{"compound": "Y5SbP4", "space_group": "Immm", "system": "+4.5% shear strain between [010] and [001]", "method": "PBEsol", "electronic density of states near the Fermi level (within about 0.2 eV) [states/eV per atom]": 0.146, "energy difference ΔE with respect to the unstrained lattice [meV atom⁻¹]": 5.395, "shear stress τ [GPa]": 1.650}
{"compound": "Pt8Co", "space_group": "I4/mmm", "system": "+0.75% biaxial strain in the (001) plane", "method": "HSE03", "electronic density of states near the Fermi level (within about 0.2 eV) [states/eV per atom]": 0.677, "spin polarization near EF [%]": -1.78, "largest local magnetic moment (spin contribution) [μB]": 2.526, "energy difference ΔE with respect to the unstrained lattice [meV atom⁻¹]": 1.207, "mean in-plane normal stress in the tension-positive convention [GPa]": 1.715}
{"compound": "Al2W3TaTi4", "space_group": "P4mm", "method": "HSE06", "electronic density of states near the Fermi level (within about 0.2 eV) [states/eV per atom]": 0.538}
{"compound": "NiCoZrHf", "space_group": "Amm2", "system": "-2% biaxial strain in the (001) plane", "method": "PBEsol", "electronic density of states near the Fermi level (within about 0.2 eV) [states/eV per atom]": 0.755, "avg. Fermi velocity vF [10⁵ m/s]": 3.158, "energy difference ΔE with respect to the unstrained lattice [meV atom⁻¹]": 6.162, "mean in-plane normal stress in the tension-positive convention [GPa]": -3.537}
{"compound": "Nb4Ge3Sn", "space_group": "Pm", "method": "HSE06", "electronic density of states near the Fermi level (within about 0.2 eV) [states/eV per atom]": 0.452}
{"compound": "GaSc2Si2", "space_group": "P4/mbm", "method": "optPBE-vdW", "electronic density of states near the Fermi level (within about 0.2 eV) [states/eV per atom]": 0.388}
{"compound": "Ba2Zn2SiGa", "space_group": "P-6m2", "method": "mBEEF", "electronic density of states near the Fermi level (within about 0.2 eV) [states/eV per atom]": 0.528}
{"compound": "SrLa2Hg3", "space_group": "P4/mmm", "method": "vdW-DF2", "electronic density of states near the Fermi level (within about 0.2 eV) [states/eV per atom]": 0.994}
{"compound": "Hf2NbPt", "space_group": "Fm-3m", "method": "HSE06", "electronic density of states near the Fermi level (within about 0.2 eV) [states/eV per atom]": 0.969, "avg. Fermi velocity vF [10⁵ m/s]": 3.523}
{"compound": "V5In", "space_group": "Cmmm", "method": "r2SCAN", "electronic density of states near the Fermi level (within about 0.2 eV) [states/eV per atom]": 0.749, "orientationally averaged unscreened plasma frequency [eV]": 3.160, "orientationally averaged ρλ figure of merit [10⁻¹⁶ Ω m²]": 14.50}
{"compound": "Pd2Ta5", "space_group": "I4/mmm", "system": "+2.4% biaxial strain in the (001) plane, other dimensions held", "method": "OFR2", "electronic density of states near the Fermi level (within about 0.2 eV) [states/eV per atom]": 0.896, "energy difference ΔE with respect to the unstrained lattice [meV atom⁻¹]": 26.84, "mean in-plane normal stress in the tension-positive convention [GPa]": 10.13}
{"compound": "Pd2LaBaSb2", "space_group": "P-3m1", "method": "r2SCAN", "electronic density of states near the Fermi level (within about 0.2 eV) [states/eV per atom]": 0.297, "GH [GPa]": 25.31, "modulus of elasticity (Hill average) [GPa]": 67.55, "second-order elastic constant C11 [GPa]": 121.6, "second-order elastic constant C12 [GPa]": 84.99, "second-order elastic constant C13 [GPa]": 34.77}
{"compound": "MnZnP", "space_group": "P4/nmm", "method": "PBEsol", "remark": "doubtful: it relaxed to a cell whose proportions differ from the given one's by over 8%", "electronic density of states near the Fermi level (within about 0.2 eV) [states/eV per atom]": 0.589, "spin polarization near EF [%]": -1.98, "GH [GPa]": 73.14, "modulus of elasticity (Hill average) [GPa]": 190.2, "second-order elastic constant C11 [GPa]": 260.7, "second-order elastic constant C12 [GPa]": 87.01}
{"compound": "Sn3Mg2S5", "space_group": "R-3m", "method": "rev-vdW-DF2", "electronic density of states near the Fermi level (within about 0.2 eV) [states/eV per atom]": 0.031}
{"compound": "Cu", "space_group": "Fm-3m", "system": "+5.4% shear strain between [001] and [110]", "method": "AM05", "electronic density of states near the Fermi level (within about 0.2 eV) [states/eV per atom]": 0.295, "avg. Fermi velocity vF [10⁵ m/s]": 10.99, "orientationally averaged unscreened plasma frequency [eV]": 9.155, "orientationally averaged ρλ figure of merit [10⁻¹⁶ Ω m²]": 6.499, "shear stress τ [GPa]": 5.154, "measured": "unstrained Cu (Fm-3m): plasma energy 9 eV (approximate, Drude plasma energy)"}
{"compound": "ZnPtSr2", "space_group": "R3m", "method": "r2SCAN+rVV10+SOC", "electronic density of states near the Fermi level (within about 0.2 eV) [states/eV per atom]": 0.552, "avg. Fermi velocity vF [10⁵ m/s]": 4.961}
{"compound": "CoSnGe", "space_group": "F-43m", "method": "PBEsol", "electronic density of states near the Fermi level (within about 0.2 eV) [states/eV per atom]": 0.529, "avg. Fermi velocity vF [10⁵ m/s]": 5.617, "GH [GPa]": 34.95, "modulus of elasticity (Hill average) [GPa]": 95.64, "second-order elastic constant C11 [GPa]": 183.8, "second-order elastic constant C12 [GPa]": 89.48}
{"compound": "GaPtNb6", "space_group": "Pm-3", "system": "on the lattice of Mo6PtGa", "method": "r2SCAN", "electronic density of states near the Fermi level (within about 0.2 eV) [states/eV per atom]": 1.359}
{"compound": "VZr2Ti", "space_group": "F-43m", "system": "on the lattice of TiNb2V", "method": "HSE06", "electronic density of states near the Fermi level (within about 0.2 eV) [states/eV per atom]": 1.302, "avg. Fermi velocity vF [10⁵ m/s]": 3.777}
{"compound": "Pt3GeSi2", "space_group": "C222", "method": "LDA (VWN)", "electronic density of states near the Fermi level (within about 0.2 eV) [states/eV per atom]": 0.404}
{"compound": "Hf2LaBaO6", "space_group": "P4/mmm", "method": "vdW-DF-cx", "electronic density of states near the Fermi level (within about 0.2 eV) [states/eV per atom]": 0.380}
{"compound": "SnCd4Te5", "space_group": "R-3m", "method": "LDA", "electronic density of states near the Fermi level (within about 0.2 eV) [states/eV per atom]": 0.234}
{"compound": "PdIrGeSi", "space_group": "Cmmm", "method": "r2SCAN", "electronic density of states near the Fermi level (within about 0.2 eV) [states/eV per atom]": 0.340}
{"compound": "OsN2", "space_group": "Pnnm", "method": "PBEsol", "electronic density of states near the Fermi level (within about 0.2 eV) [states/eV per atom]": 0.289}
{"compound": "Ni3PtSr2", "space_group": "R-3m", "method": "BLYP", "electronic density of states near the Fermi level (within about 0.2 eV) [states/eV per atom]": 0.800}
{"compound": "ZnZrTa", "space_group": "Cmme", "method": "PBEsol", "electronic density of states near the Fermi level (within about 0.2 eV) [states/eV per atom]": 0.893, "orientationally averaged unscreened plasma frequency [eV]": 4.687, "orientationally averaged ρλ figure of merit [10⁻¹⁶ Ω m²]": 10.60}
{"compound": "IrMoSi", "space_group": "Imma", "method": "HISS", "electronic density of states near the Fermi level (within about 0.2 eV) [states/eV per atom]": 0.395}
{"compound": "GaB4P4Sb", "space_group": "Imm2", "method": "optPBE-vdW", "electronic density of states near the Fermi level (within about 0.2 eV) [states/eV per atom]": 0.026}
{"compound": "Al2ZnZr", "space_group": "P4/mmm", "system": "on the lattice of ZrAuAl2", "method": "HSE06", "electronic density of states near the Fermi level (within about 0.2 eV) [states/eV per atom]": 0.202}
{"compound": "Ga2AgHf", "space_group": "P4/mmm", "method": "r2SCAN", "electronic density of states near the Fermi level (within about 0.2 eV) [states/eV per atom]": 0.297, "avg. Fermi velocity vF [10⁵ m/s]": 7.668}
{"compound": "ZnRh3Ag2", "space_group": "P4/mmm", "method": "v2-sregTM", "electronic density of states near the Fermi level (within about 0.2 eV) [states/eV per atom]": 1.309, "spin polarization near EF [%]": -27.65, "largest local magnetic moment (spin contribution) [μB]": 0.766}
{"compound": "Al2GaLa2Ge", "space_group": "P-6m2", "method": "HISS+SOC", "electronic density of states near the Fermi level (within about 0.2 eV) [states/eV per atom]": 0.353, "GH [GPa]": 63.10, "modulus of elasticity (Hill average) [GPa]": 148.6, "second-order elastic constant C11 [GPa]": 178.9, "second-order elastic constant C12 [GPa]": 42.90, "second-order elastic constant C13 [GPa]": 38.81}